Calculated properties

We ran rSCAN on neutral oxygen at an interstitial site (Oᵢ) in trigonal Pb₂CdSeTe₂ [P3m1] (24-atom supercell, referenced to the pure elements) (remark: doubtful: it includes the strain energy of another functional's geometry) and found that its ΔEf is -0.92 eV.
When the (110) cubic Ba₂ZnIn surface [Fm3̄m] (t_film = 11.6 Å) is calculated with DFT-PBEsol, the surface energy is 0.47 J m-2.